First-principles data

When CaF2-type CoSi2(111) surface (t_film = 15.3 Å) is calculated with PBE, the density of states within about 0.2 eV of the Fermi level is 0.465 states/eV per atom. When a (111) surface slab of Au (approximately 12 Å thick, with Al on the outermost Au sites) is calculated with BLYP, the density of states within about 0.2 eV of the Fermi level is 0.366 states/eV per atom. We ran PBEsol on ZrTi2N3(110) surface [I4/mmm, no. 139] (t_film = 4.4 Å) and found that its density of states within about 0.2 eV of the Fermi level is 0.507 states/eV per atom. When Hf2TaC3(10-10) surface [P-3m1, no. 164] (t_film = 11.1 Å) is calculated with r2SCAN, the density of states within about 0.2 eV of the Fermi level is 0.277 states/eV per atom. We ran PBE on ZrFePdSi2(100) surface [I-4m2, no. 119] (t_film = 5.8 Å) (remark: doubtful) and found that its density of states within about 0.2 eV of the Fermi level is 0.909 states/eV per atom. We ran PBE+D3(BJ) on a (111) surface slab of SrBi3 (approximately 12 Å thick, with Sn on the outermost Bi sites) (remark: doubtful) and found that its density of states within about 0.2 eV of the Fermi level is 0.534 states/eV per atom. We ran PW91 on the (001) surface of Na [Pm-3n] (4.1 Å film) and found that its density of states within about 0.2 eV of the Fermi level is 0.983 states/eV per atom. When AgCuIn6(110) surface [C2/m, no. 12] (t_film = 11.7 Å) is calculated with PBE, the density of states within about 0.2 eV of the Fermi level is 0.425 states/eV per atom. We ran PBE on PdNiSi2(001) surface [P21, no. 4] (t_film = 4.6 Å) and found that its density of states within about 0.2 eV of the Fermi level is 0.388 states/eV per atom. When a two-dimensional crystal of orthorhombic As (5 monolayers) is calculated with PBEsol+D3(BJ), the density of states within about 0.2 eV of the Fermi level is 0.082 states/eV per atom. We ran PW91 on a (111) surface slab of Fe3Pt (thickness: approx. 9 Å) and found that its density of states within about 0.2 eV of the Fermi level is 1.220 states/eV per atom and its largest spin moment on one atom is 2.869 μB. When a (001) surface slab of ZrSi2 (approximately 9 Å thick, with Ti on the outermost Zr sites) is calculated with PBEsol, the density of states within about 0.2 eV of the Fermi level is 0.418 states/eV per atom. We ran r2SCAN on a (110) surface slab of PdNi3 (film thickness ~8 Å, {111}-oriented with respect to the parent cubic axes, Pt in place of the outermost Pd) and found that its density of states within about 0.2 eV of the Fermi level is 1.015 states/eV per atom, its spin polarisation near the Fermi level is -69.19 % and its largest spin moment on one atom is 0.943 μB. We ran LDA on a (010) surface slab of TiAl2 (approximately 12 Å thick, with Ir on the outermost Al sites) and found that its density of states within about 0.2 eV of the Fermi level is 0.796 states/eV per atom. We ran r2SCAN+rVV10 on NbSe2 [P63/mmc, no. 194] and found that its density of states within about 0.2 eV of the Fermi level is 0.833 states/eV per atom. When rock-salt InN(001) surface (t_film = 11.8 Å) is calculated with PBE+SOC, the density of states within about 0.2 eV of the Fermi level is 0.096 states/eV per atom.